{"compound": "alpha-cadmium diphosphide", "system": "Mg_Cd center, 1 out of 8", "method": "HSE06", "substitution energy E_sub [eV]": -0.8}
{"compound": "LuB2C", "space_group": "Pbam", "system": "N substituting for C, 1 in 8", "method": "r2SCAN", "substitution energy E_sub [eV]": -0.5}